DFT results

Crystal & Symmetry & Functional & Valence-band separation E$_{v1}$ − E$_{v2}$ [eV] \\
\hline
C$_{15}$H$_{12}$Br$_{2}$O & Cc & r2SCAN+rVV10 & 0.00 \\
gallium aluminum phosphide Ga$_{3}$AlP$_{4}$ & P$\bar{4}$3m & r2SCAN & 0.00 \\
KRh(SO$_{4}$)$_{2}$ & C2/m & r2SCAN & 0.21 \\
C$_{10}$H$_{16}$ClN$_{3}$O$_{3}$ & P$\bar{1}$ & r2SCAN+rVV10 & 0.19 \\
zirconium phosphate sulfate (Zr$_{2}$(PO$_{4}$)$_{2}$(SO$_{4}$)) & Pc & r2SCAN & 0.00 \\
Li$_{2}$PbSiSe$_{3}$S & Cm & r2SCAN & 0.24 \\
sodium lithium titanium fluoride Na$_{3}$LiTi$_{2}$F$_{12}$ & P$\bar{4}$2$_{1}$c & r2SCAN & 0.00 \\
lithium lead tin oxide Li$_{4}$PbSnO$_{6}$ & C2 & r2SCAN & 0.01 \\
Ag2HgSnTe2Se2 & C2 & r2SCAN+rVV10 & 0.02 \\
olivine-type LiMgAsO$_{4}$ & - & r2SCAN & 0.00 \\
bismuth titanate (Bi$_{4}$Ti$_{3}$O$_{12}$) & C2/m & r2SCAN & 0.59 \\
KAl(BH$_{4}$)$_{4}$ & Fddd & r2SCAN & 0.00 \\
anti-Ruddlesden-Popper Ba$_{4}$Sb$_{2}$O & I4/mmm & r2SCAN+rVV10 & 0.00 \\
Ba$_{2}$ReO$_{5}$(OH) & Cm & r2SCAN & 0.16 \\
Cu$_{2}$ZrTe$_{2}$Se & C2/m & r2SCAN & 0.26 \\
BaMoON$_{2}$ & C222$_{1}$ & r2SCAN & 0.00 \\
SrSnO3 & Cmcm & r2SCAN & 0.00 \\
Ag2SO4 & I-42m & r2SCAN & 1.19 \\
Rb$_{3}$VO$_{3}$S & P2$_{1}$/m & r2SCAN & 0.00 \\
Fr₂ThF₆ & Immm, #71 & r2SCAN & 0.00 \\
C$_{16}$H$_{12}$N$_{2}$S$_{2}$ & P2$_{1}$/m & r2SCAN+rVV10 & 0.00 \\
potassium lithium lead bromide KLiPb$_{2}$Br$_{6}$ & R3 & r2SCAN+rVV10 & 0.69 \\
Cs7Ca4(N3)15 & P-1 & r2SCAN & 0.03 \\
praseodymium scandate (PrScO$_{3}$) & Pnma & r2SCAN & 0.00 \\